DFT results

## hydroxylated (0001) surface of α-Al2O3 at a bridging OH coverage of 15.3 nm⁻², band of the rock of CH3 bonded to C (mixed with the C-C stretch of CH3 bonded to C; 2 modes per cell) at the reacting site after the step O-H* + Ru(EtCp)2 → O-Ru(EtCp)* + EtCpH, 1.4 nm² supercell
r2SCAN+rVV10 results
remark: such values missed their lab check in r2SCAN+rVV10; the product may have lower forms
harmonic wavenumber of the lowest mode in the band: 1065 cm^-1
highest harmonic frequency in the band: 1089 cm^-1

## hydroxylated (-111)-oriented monoclinic HfO2 surface with 2.3 × 10¹⁴ terminal and 2.3 × 10¹⁴ bridging OH per cm², band of the bend of OH bonded to two Hf (the higher in wavenumber of 2 such; 3 modes per cell) at the reacting site before the step O-H* + TiCl4 → O-TiCl3* + HCl, 1.3 nm² supercell
r2SCAN+rVV10 results
remark: such values missed their lab check in r2SCAN+rVV10
harmonic wavenumber of the lowest mode in the band: 1080 cm^-1
highest harmonic frequency in the band: 1089 cm^-1

## clean, 2×1-reconstructed (001) face of germanium, band of the rock of CH3 bonded to Si (mixed with the wag of SiH2 bonded to C and Ge; 2 modes per cell) at the reacting site after the step SiH3CH3(g) → SiH2CH3* + H* (at the two atoms of one dimer (bare Ge and bare Ge)), 2.6 nm² supercell
r2SCAN+rVV10 results
remark: the product may have lower forms
harmonic wavenumber of the lowest mode in the band: 854 cm^-1
highest harmonic frequency in the band: 884 cm^-1
harmonic vibrational frequency for an electric field normal to the surface: 854 cm^-1
ω_harm (E ∥ surface): 862 cm^-1

## Ir(111), with a quarter layer of O in fcc hollows (2×2), band of the bend of CH bonded to two C and Ir (mixed with the C-C stretch of CH bonded to two C and Ir; the 5th highest in wavenumber of 6 such; 4 modes per cell) at the reacting site after the step RuCp2 → Ru(C5H5)* + C5H5*, 1.0 nm² cell
r2SCAN+rVV10 results
remark: such values missed their lab check in r2SCAN+rVV10; the product may have lower forms
harmonic wavenumber of the lowest mode in the band: 930 cm^-1
highest harmonic frequency in the band: 977 cm^-1

## adsorbate-free Ru(0001), band of the umbrella of CH3 bonded to Ga (2 modes per cell) at the reacting site after the step GaMe3 → GaMe2* + Me*, 1.0 nm² supercell
r2SCAN+rVV10 results
remark: such values missed their lab check in r2SCAN+rVV10; the product may have lower forms
harmonic wavenumber of the lowest mode in the band: 1162 cm^-1
highest harmonic frequency in the band: 1172 cm^-1

## AlN(0001) covered by 3/4 ML NH2 + 1/4 ML NH3 at Al atop sites, band of the wag of NH2 bonded to Al (mixed with the torsion of NH2 bonded to Al; the 3rd highest in wavenumber of 4 such; 3 modes per cell), 1.0 nm² supercell
r2SCAN+rVV10 results
remark: the slab has an unscreened polarization field
harmonic wavenumber of the lowest mode in the band: 603 cm^-1
highest harmonic frequency in the band: 630 cm^-1

## α-cristobalite SiO2(101) with 4.9 single silanols per nm², band of the rock of CH3 bonded to Si (mixed with the antisymmetric Si-C stretch of CH3 bonded to Si; the 2nd highest in wavenumber of 3 such; 2 modes per cell) at the reacting site before the step O-SiMe3* + SiCl4 → O-SiCl3* + SiMe3Cl (earlier: SiMe3(NMe2) binds at O-H and loses NMe2 as HNMe2), 1.6 nm² cell
r2SCAN+rVV10 results
remark: such values missed their lab check in r2SCAN+rVV10
harmonic wavenumber of the lowest mode in the band: 758 cm^-1
highest harmonic frequency in the band: 768 cm^-1

## Si(110) slab with H atoms on the remaining surface sites, band of the P-H stretch of PH2 bonded to Ge (2 modes per cell) at the reacting site after the step PH3(g) → PH2* + H* (at two bonded surface atoms (bare Ge and bare Ge)), 1.3 nm² supercell
r2SCAN+rVV10 results
remark: the product may have lower forms
harmonic wavenumber of the lowest mode in the band: 2377 cm^-1
highest harmonic frequency in the band: 2408 cm^-1

## GaN(10-10) passivated with one NH2 group on every outermost Ga and one H atom on every outermost N, band of the bend of NH bonded to three Ga (2 modes per cell) at the reacting site after the step N-H* + SiMe3(NMe2) → N-SiMe3* + HNMe2, 1.0 nm² supercell
r2SCAN+rVV10 results
remark: the product may have lower forms
harmonic wavenumber of the lowest mode in the band: 950 cm^-1
highest harmonic frequency in the band: 973 cm^-1

## amorphous InGaZnO4 surface model (OH coverage = 6.9 nm⁻²), band of the twist of CH2 bonded to C and O (3 modes per cell) at the reacting site after the step O-H* + Si(OEt)4 → O-Si(OEt)3* + EtOH, 1.2 nm² supercell
r2SCAN+rVV10 results
remark: such values missed their lab check in r2SCAN+rVV10; one small patch, and a learned potential made the glass; the product may have lower forms
harmonic wavenumber of the lowest mode in the band: 1312 cm^-1
highest harmonic frequency in the band: 1322 cm^-1

## InAs(110), clean surface, band of the antisymmetric deformation of CH3 bonded to N (3 modes per cell) at the reacting site after the step SiMe3(NMe2) → SiMe3* + NMe2*, 1.6 nm² supercell
r2SCAN+rVV10 results
remark: the product may have lower forms
harmonic wavenumber of the lowest mode in the band: 1461 cm^-1
highest harmonic frequency in the band: 1497 cm^-1

## bare W(110), band of the bend of CH bonded to two C and W (the lower in wavenumber of 2 such; 2 modes per cell) at the reacting site after the step RuCp2 → Ru(C5H5)* + C5H5*, 1.1 nm² cell
r2SCAN+rVV10 results
remark: such values missed their lab check in r2SCAN+rVV10; the product may have lower forms
harmonic wavenumber of the lowest mode in the band: 703 cm^-1
highest harmonic frequency in the band: 737 cm^-1